Q: What does r2SCAN give for Be at an interstitial site in molybdenum disilicide (I4/mmm, tetragonal) (remark: not checked against measurements; may not be converged with the cell's size)?
A: The solution energy of Be relative to bulk Be is 1.99 eV.

Task: estimate the r²SCAN on HSE06 geometries result for Ga on Al's site next to Y on Al's site in α-Al2O3 (R-3c) (charge +1, spin 1/2, about C1 symmetry, nucleus: Ga with 5 O at 1.84 to 2.10 Å, part of the defect, 2.44 Å from the atom with the most spin).
Answer: e²qQ/h for ⁶⁹Ga 25.6 MHz and ∫(ρ↑ − ρ↓) dV over the atom's Voronoi cell -0.002 electrons

Task: estimate the HSE06 result for an O vacancy near the interface of Al2O3 on As-terminated GaAs(001) (4.7 Å into the amorphous Al2O3 from interface 1, the upper As-terminated (001) face of GaAs against Al2O3, at a site bonded to 2 Al) (remark: one site in one model; this method missed its lab check).
Answer: isotropic 27Al hyperfine parameter at the most spin-polarized atom in charge state +1 1444.2 MHz

Task: estimate the LAK on r²SCAN geometries result for an O atom (bonded to 4 In; 2.76 Å from the defect) at an O vacancy holding two H (charge +2; as one H on metal and a hydroxyl; the missing O was bonded to 2 Ga and 1 Zn; nearest metals Ga at 1.8 Å, Zn at 1.9 Å, Ga at 2.8 Å, Ga at 3.2 Å and In at 3.5 Å) in amorphous 10:1:1 indium-gallium-zinc oxide (remark: such values missed their lab check; a learned potential made the glass).
Answer: NQCC C_Q for ¹⁷O 3.07 MHz

Q: What does harmonic transition-state theory on r²SCAN+rVV10//rev-vdW-DF2 give for the reaction Ir(C2H4)2(Cp)* + H* → Ir(C2H4)2* + CpH* on Ir(211) precovered with 5.5 H per nm² (1.82 nm² of surface per periodic cell) (remark: the same calculation in rev-vdW-DF2 missed its lab check on clean surfaces' barriers; an adsorbate's ring lies on the surface, and has nearly left its metal; an earlier saddle may be higher; may be too fast, as any rise to the separated fragments isn't counted)?
A: The log₁₀(k1/s⁻¹), forward step, per site with θ = 1 for each adsorbed reactant, T = 200 °C is 4.8, the log₁₀(k1/s⁻¹), forward step, per site with θ = 1 for each adsorbed reactant, T = 300 °C is 6.2 and the log₁₀(k1/s⁻¹), forward step, per site with θ = 1 for each adsorbed reactant, T = 400 °C is 7.2.

Task: estimate the r²SCAN+rVV10 result for monolayer Al2S2Se in the α-In2Se3 structure with atomic sequence S–Al–S–Al–Se from bottom to top (the polar form is the one with its fourfold metal below, lowest form kept from a search in a 1×1 cell, on the polar form's lattice, space group P3m1) (remark: not checked against measurements; only roughly relaxed, and may have returned to the polar or another known form).
Answer: energy relative to the polar form 4.00 meV per 5-atom cell, magnitude of the vacuum-level difference across it 2.15 V and geometric thickness (between the outermost planes of atomic centers) 5.90 angstrom

Task: estimate the r²SCAN+rVV10 result for ZrCl4/r-GeO2(110) (clean) (coverage 0.93 × 10¹⁴ cm⁻², molecular state).
Answer: Bader charge on the adsorbate (net, positive for electron loss) 0.17 e and ΔE_vac on adsorption 0.34 eV

Task: estimate the ωB97M-V//r²SCAN+rVV10 result for AlMe2(OiPr) adsorbed on fluorinated bixbyite In2O3(111), with 3.4 bridging F per nm² (coverage 0.56 per nm², intact) (remark: not checked against measurements; counts from the monomer, though the vapour can be largely dimers; at best metastable, as a reacted form is lower in r2SCAN+rVV10).
Answer: E_slab+ads − E_slab − E_ads,free -2.97 eV